At the RPBE//rev-vdW-DF2 level, Ni(tmeda)Cl2* + Al(CH3)2Cl* → Ni(tmeda)Cl* + Al(CH3)2Cl2* over Al-terminated NiAl(100) (tmeda: tetramethylethylenediamine) (remark: this method puts whole depositions too far uphill) shows a reaction energy (each species adsorbed separately) of -0.11 eV. According to optB88-vdW//rev-vdW-DF2, the reaction Mo((CH3)3CN)2(N(CH3)2)2* → Mo((CH3)3CN)2(CH3NCH2)(N(CH3)2)* + H* on Mo(110) precovered with 24.0 B per nm² (1.75 nm² cell) (remark: this method puts whole depositions too far uphill; the search may have missed a lower arrangement of the layer; the products may have a lower form, or attract) has a reaction energy (each species adsorbed separately) of -0.02 eV. According to r²SCAN+rVV10//rev-vdW-DF2, the elementary step AlH3Cl* → AlH2Cl* + H* on the Al/Cu-terminated η2-CuAl(001) surface, with cell axes ordered b < c < a (remark: this method puts whole depositions too far uphill) has a reaction energy (each species adsorbed separately) of 0.36 eV. At the RPBE//rev-vdW-DF2 level, the surface reaction SiF2I2_ads → SiF2I_ads + I_ads on Ti5Si3(0001), Si/Ti termination (remark: not checked against measurements; the program warned about an electronic state; an adsorbate has partly split) shows a reaction energy (each species adsorbed separately) of -1.87 eV.